First-principles data

Calculations on AlBNAs (Pmm2) (at 4 GPa) with DFT-PBEsol yield a longest distance from N to its first shell of neighbours of 1.560 Å and a change in volume of -2.769 %.

With DFT-PBEsol, we obtain for Ta2WCN2 (Amm2, no. 38) a longest distance from N to its first shell of neighbours of 2.218 Å.

Calculations on Fe3Ga3N4Cl4 (Imm2, no. 44) (+0.8% biaxial strain parallel to (001)) with DFT-PBEsol yield a longest distance from N to its first shell of neighbours of 2.030 Å and a strain normal to the (001) plane of -0.908 %.

Calculations on In3AlB2N6 (Cm, no. 8) (at 10 GPa) with DFT-r2SCAN yield a longest distance from N to its first shell of neighbours of 1.822 Å and a change in volume of -5.236 %.

Calculations on ordered Si2.5Ge0.5N4 (Pm, no. 6) (+4.5% biaxial strain parallel to (001)) with DFT-PBE yield a longest distance from N to its first shell of neighbours of 1.881 Å and a strain normal to the (001) plane of -3.232 %.

With DFT-PBEsol, we obtain for Sc2AlInN4 (Imma) (at 3 GPa) a longest distance from N to its first shell of neighbours of 2.307 Å and a change in volume of -1.358 %.

With DFT-PBE, we obtain for Ti8Al4CN3 (P2/m, no. 10) (+3% biaxial strain parallel to (001)) a longest distance from N to its first shell of neighbours of 2.114 Å and a strain normal to the (001) plane of -1.823 %.

With DFT-r2SCAN, we obtain for Hf2Zr2NbC3N2 (Imm2, no. 44) a longest distance from N to its first shell of neighbours of 2.346 Å.

With DFT-PBE, we obtain for ferroelectric sodium nitrite (uniaxially strained by -1% along [010]) a longest distance from N to its first shell of neighbours of 1.273 Å and a mean transverse strain of 0.329 %.

Calculations on B2NP (C2/m, no. 12) (at 0.5 GPa) with PBE+D3(BJ) yield a longest distance from N to its first shell of neighbours of 1.548 Å and a change in volume of -1.643 %.

Calculations on ZrCr3N4 (Cmmm, no. 65) (at 3 GPa) with DFT-PBE yield a longest distance from N to its first shell of neighbours of 2.211 Å and a change in volume of -1.259 %.

With DFT-PBEsol, we obtain for YScGaN3 (Cm, no. 8) (+1.5% biaxial strain parallel to (001)) a longest distance from N to its first shell of neighbours of 2.444 Å and a strain normal to the (001) plane of -1.146 %.

With DFT-r2SCAN, we obtain for YSc2N3 (C2/m, no. 12) (+1% biaxial strain parallel to (100)) a longest distance from N to its first shell of neighbours of 2.415 Å and a strain normal to the (100) plane of -0.449 %.

With rev-vdW-DF2, we obtain for boron nitride (BN) (Fmm2, no. 42) (+1.5% biaxial strain parallel to (010)) a longest distance from N to its first shell of neighbours of 1.472 Å and a strain normal to the (010) plane of 0.094 %.

Calculations on Sc3Y2Al3N8 (Cm, no. 8) (-2.4% biaxial strain parallel to (010)) with DFT-r2SCAN yield a longest distance from N to its first shell of neighbours of 2.346 Å and a strain normal to the (010) plane of 1.834 %.

Calculations on Sc2In3AlN6 (Pm, no. 6) (uniaxially strained by +1% along [100]) with DFT-r2SCAN yield a longest distance from N to its first shell of neighbours of 2.382 Å and a mean transverse strain of -0.237 %.